Calculated properties

PET-MAD, on structures that it relaxed and DFT didn't gives the (101) surface of TiIn [P4/mmm] (remark: on (101), O next to Ti, H to In) a H2O dissociation final-state energy E_FS (adjacent fragments, ML potential energies and geometries) of -1.11 eV.
PET-MAD, on structures that it relaxed and DFT didn't predicts that the (0 0 1) face of hafnium titanium nitride Hf2TiN3 [I4/mmm, tetragonal] (remark: on (001), O next to Hf, H to N) has a H2O dissociation final-state energy E_FS (adjacent fragments, ML potential energies and geometries) of -0.21 eV.